Simulation summary

When Cs₄Ge₃S₃ (Fmm2, #42) (under 1.5 GPa pressure) is calculated with r2SCAN, the near-Fermi-level density of states (DOS, window half-width ≈ 0.2 eV) is 0.262 states/eV per atom.
When NbWO4 (P-6m2) is calculated with LDA, the near-Fermi-level density of states (DOS, window half-width ≈ 0.2 eV) is 0.425 states/eV per atom.
We ran PBEsol on SnGeSi (Imm2, #44) and found that its near-Fermi-level density of states (DOS, window half-width ≈ 0.2 eV) is 0.084 states/eV per atom.
When Pt₄CoFe₃ (C2/m, #12) is calculated with r2SCAN, the near-Fermi-level density of states (DOS, window half-width ≈ 0.2 eV) is 0.495 states/eV per atom, the spin polarization near the Fermi level is -43.03 % and the maximum atom-resolved spin moment is 3.313 Bohr magnetons.